According to HSE06 on r²SCAN geometries, an O vacancy holding one H (charge 0; as H on metal; the missing O was bonded to 2 Ga and 2 Zn; nearest metals Zn at 1.8 Å, Ga at 1.9 Å, Ga at 2.0 Å, Zn at 2.2 Å and Ga at 3.3 Å) in amorphous Ga-Zn oxide (Ga:Zn = 5:1) (remark: not checked against measurements; a learned potential made the glass; it may ionize in a larger cell; this form is never the stable one in HSE06) has a standard deviation of the whole ESR pattern from In, Ga and H hyperfine splittings of 160.1 mT, a standard deviation of the whole ESR pattern from In, Ga and H hyperfine splittings (without the nucleus that adds most) of 11.5 mT and a participation ratio of the spin (as a share of a cell of about 170 atoms) of 0.022.
At the rev-vdW-DF2 level, the formation of SiH3SiH2* and H* from Si2H6* on the Ni/Si-terminated NiSi(111) slab with CO preadsorbed at a surface density of 8.6 nm⁻² (1.16 nm² surface supercell) (remark: the surface itself rearranges; the layer rearranges into a higher form than its reference, and a lower one may exist) shows a Si-H distance in the transition state (breaking bond) of 1.77 Å, a magnitude of the transition state's imaginary frequency (rigid slab) of 439 cm-1, a net Bader charge on the adsorbate in the transition state of -0.11 e and a zero-point correction to the forward barrier of -0.06 eV.
According to r2SCAN meta-GGA, a pair made of a titanium dopant on an indium site and a vacancy on the indium sublattice in bixbyite In2O3 [Ia-3] (first In site 6-coordinate by O, mean 2.18 Å, second In site 6-coordinate by O, mean 2.19 Å, spin-only moments 1 μB (charge -1) and 0 μB (charge -2), charge -1 in a higher-lying local minimum) (remark: one charge is never the lowest (negative U)) has a mass-weighted displacement ΔQ between the charge states (-1/-2) of 2.30 amu^½ Å and a largest displacement of an atom between the charge states (-1/-2) of 0.15 Å.
According to r2SCAN meta-GGA, F-43m GaSb containing 2.7×10²⁰ cm⁻³ of S_Sb defects (1.56% of Sb sites) (non-SOC calculation, ordered array of charge-neutral dopants, undoped r2SCAN+rVV10 cell parameters) (remark: the same calculation in HSE06 missed its lab check) has a rise of the absorption edge (undoped host with as many electrons in rigid bands) of 0.456 eV, an optical effective mass (undoped host with as many electrons in rigid bands) of 0.153 m_e and a unscreened plasma energy (undoped host with as many electrons in rigid bands) of 1.58 eV.
According to DD-r²SCAN, a pair made of a titanium dopant on a hafnium site and a vacancy on the oxygen sublattice in m-HfO2 (O site with 3 Hf ligands, mean bond length 2.08 Å, net spin moment 1 μB when the charge is +1 and 2 μB when it is 0) has a transition level above valence band (+1/0) of 4.59 eV and a transition level below conduction band (+1/0) of 1.99 eV.
According to DD-r²SCAN, Sr on La's site in hexagonal La2O3 [P-3m1] (net spin 1 μB at charge 0 and 0 μB at charge -1) (remark: the same atoms are lower as another defect) has a mass-weighted displacement ΔQ between the charge states (0/-1) of 3.60 amu^½ Å and a largest displacement of an atom between the charge states (0/-1) of 0.12 Å.
At the r2SCAN meta-GGA level, a Ga atom (bonded to 4 O; 3.44 Å from the defect) (the higher in shift of 2 such) at an O vacancy with one H 2.2 Å away (charge -1; as H on metal; the missing O was bonded to 3 Ga; the metals nearest to the vacant site are Ga at 1.5 Å, Ga at 1.6 Å, Ga at 2.2 Å, In at 3.2 Å and Ga at 3.4 Å) in amorphous ternary oxide containing indium and gallium in a mole ratio of 1 to 5 (remark: not checked against measurements; a learned potential made the glass; metals trap two of the electrons, and in HSE06 such forms are almost never as stable as charge +1; without the cell's charged background, about 0.2 eV higher per unit of positive charge; with the core hole its sign may differ) shows an initial-state Ga 1s binding-energy shift (relative to its element's mean in the defect-free film) of 0.21 eV and an initial-state Ga 1s binding-energy shift (relative to the same atom without the defect) of -0.04 eV.
At the harmonic transition-state theory on RPBE//rev-vdW-DF2 level, the reaction SiH2Cl2* → SiH2Cl* + Cl* on Ru/Si-terminated CsCl-type RuSi(110) precovered with 3.1 PF3 per nm² (0.97 nm² cell) (remark: the barrier may be too high, as the path starts above the reactants' lowest state) shows a log10 of the backward rate constant in s⁻¹ (300 °C, per site at unit coverages) of 4.9 and a log10 of the reaction probability per collision from the gas (300 °C, if the layer doesn't block it) of -14.5.
According to rev-vdW-DF2//r²SCAN+rVV10, the reaction AlMe3 → AlMe2* + Me* (dissociative adsorption) on bare Au(111) (1.16 nm² cell) (remark: r2SCAN+rVV10 missed its lab check on barriers) has an activation barrier (from the adsorbed state) of 0.05 eV, a transition-state energy (relative to the separated reactants) of -0.67 eV, a reverse barrier of 0.17 eV and an overall barrier (largest rise from any state to a later one) of 0.05 eV.
At the LAK on r²SCAN geometries level, an O atom (bonded to 2 In and 1 Ga; to 3 In and 1 Ga without the defect; 3.33 Å from the defect) at an O vacancy with one H 4.1 Å away (charge -1; as H on metal; the missing O was bonded to 3 In and 1 Ga; the metals nearest to the vacant site are In at 1.6 Å, In at 1.7 Å, In at 2.5 Å, In at 3.3 Å and In at 3.4 Å) in a-In–Ga–Zn–O with cation ratio In:Ga:Zn = 4:1:1 (remark: such values missed their lab check; a learned potential made the glass; it may ionize in a larger cell; metals trap two of the electrons, and in HSE06 such forms are almost never as stable as charge +1) shows a quadrupole coupling C_Q of ¹⁷O of -2.78 MHz.
According to binary-encounter-Bethe (BEB) theory on Hartree-Fock orbitals with an ωB97M-V threshold, gaseous InCl2(PH3) (name: dichloro(phosphine)indium) (remark: this method missed its lab check) has a peak total electron-impact ionization cross section of 14.8 Å².
According to LAK on r²SCAN geometries, a Zn atom (bonded to 3 O; to 4 O without the defect; 3.38 Å from the defect) at an O vacancy holding one H (charge +1; as H on metal; the missing O was bonded to 1 In and 2 Ga; nearest metals Ga at 2.0 Å, In at 2.1 Å, Ga at 2.2 Å, Ga at 3.1 Å and In at 3.6 Å) in a-In–Ga–Zn–O with cation ratio In:Ga:Zn = 1:4:1 (remark: such values missed their lab check; a learned potential made the glass) has a quadrupole coupling C_Q of ⁶⁷Zn of 46.5 MHz.